Calculated properties

With DFT (LDA), we obtain for tetragonal hafnium germanate (No. 125) a heat of formation of -2.9 eV atom⁻¹. Calculations on the (0001) surface of Pt4Ag (R-3m) (11.6 Å film) with r2SCAN+SOC yield a theoretical VBM–CBM gap of 0.0 eV. Calculations on the monoclinic Ni3Fe7 (100) surface (No. 12) (18.8 Å slab) with DFT-PBEsol yield a theoretical VBM–CBM gap of 0.0 eV. Calculations on a substitutional Ga impurity at the Zn site in monoclinic ordered CaMg0.5Zn0.5Bi2 (No. 5) (substitution level 1/4) with r2SCAN+SOC (remark: doubtful: it includes the strain energy of another functional's geometry) yield a ΔE_sub of 0.6 eV. Calculations on a substitutional Ga impurity at the Ge site in rhombohedral CuGePS (No. 160) (substitution level 1/13) with rev-vdW-DF2 yield a D(E) averaged from about 0.4 eV below to about 0.4 eV above EF of 0.179 states/eV per atom. Calculations on tetragonal Ag5Sc4Mg (No. 123) with DFT (r2SCAN) yield a D(E) averaged from about 0.4 eV below to about 0.4 eV above EF of 0.747 states/eV per atom. With r2SCAN+D4, we obtain for the monoclinic CuAl2 (010) surface (No. 11) (5.6 Å slab) a specific surface energy of 1.3 J m-2. Calculations on the hexagonal Sn3Rh2RuMg3 (10-10) surface (No. 189) (13.0 Å slab) with DFT-PBEsol yield an electron work function of 4.3 eV. With hybrid DFT (HSE06), we obtain for a neutral Hf-on-Ti antisite defect (site 1 of 2) in orthorhombic Ti2HfSiO8 (No. 35) (48-atom host supercell) a theoretical maximum bandgap in the neighbourhood of the Fermi energy of 3.494 eV and a theoretical HOMO-LUMO energy gap ΔEHL of 3.494 eV. Calculations on a substitutional Ge impurity at the B site in hexagonal NaBC (No. 187) (substitution level 1/12) with DD-RSH-CAM (remark: doubtful) yield a net magnetic moment of the simulation cell (spin only) of 0.000 μ_B and a largest single-site spin moment (m_max) of 0.000 μ_B. Calculations on a substitutional Au impurity at the Pt site in tetragonal AlGaPt2Sr (No. 119) (substitution level 1/10) with hybrid DFT (HSE06) yield a D(E) averaged from about 0.4 eV below to about 0.4 eV above EF of 0.386 states/eV per atom. With DFT (r2SCAN), we obtain for the tetragonal InZrSc2 (100) surface (No. 139) (10.9 Å slab) a D(E) averaged from about 0.2 eV below to about 0.2 eV above EF of 1.510 states/eV per atom.